Simulation summary

Compound  Space group  System  Method  Remark  Result
MgBiO3  R3  Na substituting for Mg (site 2 of 2), 1 in 8  PBEsol  -  substitution energy 3.2 eV
rhombohedral NiCuSn6 intermetallic  R-3  (11-20) facet, 9.3 Å thick  MGGAC  -  work function 4.6 eV
tetragonal ordered Hg0.75Zn0.25Te  I-42m  (100) facet, 12.8 Å thick  r²SCAN  -  electron affinity 4.1 eV
orthorhombic francium rubidium manganese fluoride (FrRbMnF5)  Pmmm  Co_Mn, 1/4 substitution  HSE06  -  substitution energy 1.8 eV
monoclinic In3NPSb  Cm  -  HSE06  -  density of states within about 0.4 eV of the Fermi level 0.130 states/eV per atom
WIr2In  P4/mmm  -  SevenNet-0 (machine-learned potential)  without LO-TO splitting  highest zone-center phonon 162 cm⁻¹
tetragonal Ru5Pt4 intermetallic  I4/mmm  -  LDA  doubtful: it includes the strain energy of another functional's geometry  formation energy 0.0 eV per atom
Pd2AuSn4  C2/m  (110) surface, 3.7 Å film  r²SCAN  -  mean distance to the nearest neighbour 2.609 Å; distance between the film's outermost nuclei 2.558 Å; shortest distance between two atoms 2.566 Å
trigonal ordered Sn0.25Ge0.6875Si0.0625  P3m1  V_Ge^{×} (site 1 of 11), 48-atom supercell, referenced to the pure elements  PBEsol  -  formation energy 2.3 eV
SrRuP  P4/nmm  (100) surface, 4.0 Å film  PBEsol  -  surface energy 1.3 J/m²
cubic BaPbHfZrO6  F-43m  -  HSE06  -  density 8.178 g/cm³; mean distance to the nearest neighbour 2.251 Å; mean distance from Hf to its 6 nearest neighbours 2.077 Å; mean distance from Zr to its 6 nearest neighbours 2.085 Å
β-TiCu4  -  (100) facet, 8.9 Å thick  r²SCAN  -  mean distance to the nearest neighbour 2.485 Å; distance between the film's outermost nuclei 7.490 Å; shortest distance between two atoms 2.420 Å
orthorhombic magnesium selenite  Pnma  -  sX-LDA  -  calculated band gap 5.3 eV
Ta2WGe6  C222  (001) surface, 13.4 Å film  rev-vdW-DF2  -  density of states within about 0.2 eV of the Fermi level 0.555 states/eV per atom
monoclinic ordered In0.125Ga0.875Sb  Cm  Bi_Sb (site 8 of 8), 1/24 substitution  r2SCANh  -  calculated widest gap near the Fermi level 0.509 eV; calculated gap between filled and empty levels 0.509 eV
tetragonal lanthanum palladium phosphide (La2Pd5P2)  P4/mmm  S_P, 1/8 substitution  SG4  doubtful: it includes the strain energy of another functional's geometry  substitution energy 0.8 eV